ZrTiMoCu [F$\bar{4}$3m], Mn-for-Ti substitution (MnTi), substitution level 1/8 / MACE-MPA-0 (machine-learned potential) / substitution energy: 0.96 eV
Hf$_{6}$PdAs$_{2}$ [P31m], Y-for-Hf substitution (YHf) (4-fold site), substitution level 1/18 / rev-vdW-DF2 (remark: doubtful: it includes the strain energy of another functional's geometry) / substitution energy: 0.53 eV
m-ZrO$_{2}$, Rh-for-Zr substitution (RhZr), substitution level 1/8 / DFT (PBEsol) / substitution energy: 9.63 eV
TaCoSi [F$\bar{4}$3m], Nb-for-Ta substitution (NbTa), substitution level 1/8 / PET-OMat-S (machine-learned potential) / substitution energy: 0.01 eV
WRh$_{3}$ [P6$_{3}$/mmc], Si-for-Rh substitution (SiRh), substitution level 1/18 / SevenNet-0 (machine-learned potential) / substitution energy: -0.66 eV
Pb2TiSnO6 [R3], Bi substituting for Pb (site 2 of 2), 1 in 8 / SOGGA11 (remark: doubtful: it includes the strain energy of another functional's geometry) / substitution energy: 1.75 eV
pseudobrookite MgTi$_{2}$O$_{5}$, Cu-for-Mg substitution (CuMg), substitution level 1/6 / r2SCAN+rVV10 (remark: doubtful: it includes the strain energy of another functional's geometry) / substitution energy: 5.27 eV
Ba5Al5P [P-6m2], Y substituting for Ba (9-fold site), 1 in 15 / HSE06 hybrid DFT (remark: doubtful: it includes the strain energy of another functional's geometry) / substitution energy: 0.43 eV
delta-AuSn [P6$_{3}$/mmc], Sc-for-Au substitution (ScAu), substitution level 1/16 / PET-MAD-S 1.6 (machine-learned potential) / substitution energy: -0.64 eV
SnMoS$_{2}$Se$_{2}$ [P1], Cl-for-S substitution (ClS) (site 1 of 4), substitution level 1/12 / PET-OMat-S (machine-learned potential) (remark: doubtful: it includes the strain energy of another functional's geometry) / substitution energy: -1.23 eV
RuO2 [Pa-3], Se substituting for O, 1 in 32 / DFT-LDA (remark: doubtful: it includes the strain energy of another functional's geometry) / substitution energy: 4.57 eV
Cr3Si-type V$_{3}$Ni, Mn-for-Ni substitution (Mn$_\text{Ni}$), substitution level 1/8 / DFT (PBEsol) / substitution energy: -0.17 eV